Task: estimate the vdW-DF result for Pt5PdSe12 in C2/m.
Answer: DOS within ~0.4 eV of E_F 0.209 states/eV per atom

Q: What does HSE06 give for the (010) surface of Ga3NAsSb in Cm (3.8 Å film)?
A: The calculated VBM–CBM gap is 2.38 eV.

Q: What does r2SCAN give for a neutral Mg vacancy (site 1 of 3) in Mg3Zn4S7 in Cm (42-atom cell, from the pure elements)?
A: The defect formation enthalpy ΔH_f is 6.28 eV.

Q: What does HSE12s give for the (10-10) surface of ScPt3Al2 in P63/mmc (11.1 Å film) (remark: doubtful: it includes the strain energy of another functional's geometry)?
A: The specific surface energy is 2.10 J/m².